{"compound": "MoSi2(s) formation via MoI4(g) + 4/3 Si3H8(g) → MoSi2(s) + 2 SiI2(g) + 16/3 H2(g)", "method": "rev-vdW-DF2", "remark": "this method missed its lab check, putting depositions too far uphill", "electronic reaction energy [eV]": -1.26, "reaction free energy with each gas at 1 bar (200 °C) [eV]": -4.09, "reaction free energy with each gas at 1 bar (300 °C) [eV]": -4.61, "reaction free energy with each gas at 1 bar (400 °C) [eV]": -5.14}